DFT results

* In₂S₃ (indium sulphide), free-standing 2D crystal, 180°-twisted bilayer, S-on-S stacking: r²SCAN+D3(BJ) calculated lowest direct bandgap 1.327 eV
* cubic RuSi₂ (Fm-3m): DFT-PBEsol formation enthalpy -0.30 eV atom⁻¹; vs observed: RuSi2 (phase not stated): formation enthalpy -16 kcal/mol (298 K)
* Ga2SeS, sheet, two layers, parallel, S over Se: DFT (LDA) calculated E_gap 1.60 eV
* orthorhombic Hg₂Cd₂S₃Se (Pmm2), 2/2 superlattice: DFT-PBE formation enthalpy -0.38 eV atom⁻¹
* GaSe (gallium(II) selenide), free-standing 2D crystal: r²SCAN+D3(BJ) CBM depth below vacuum 3.57 eV
* MoS₂ (molybdenum(IV) sulfide), free-standing 2D crystal, bilayer, 0° twist, S at the hollow site: DFT (LDA) (remark: doubtful) CBM depth below vacuum 4.40 eV
* WSeTe, sheet: HSE06@PBE (remark: doubtful) CBM depth below vacuum 2.84 eV
* tetragonal ordered Cs₀.₅Rb₀.₅Br (P4/mmm), 1/1 superlattice: DFT-r2SCAN (remark: doubtful) hole effective mass mh* harmonically averaged over directions 1.298 m_0
* orthorhombic SnCsClIBr (Pmmm), 1/1 superlattice: DFT-PBEsol formation enthalpy -1.27 eV atom⁻¹
* hexagonal HCaOCl (P6₃mc): DFT-PBE calculated E_gap 5.28 eV
* monoclinic Sn₂Ge₂SSe₃ (Pm), 4/4 superlattice: DFT (LDA) (remark: doubtful: the k-points may have missed a band edge, or a crossing of bands) conduction-band effective mass 0.22 m_0
* FeBr2, sheet: DFT (LDA) calculated E_gap 0.00 eV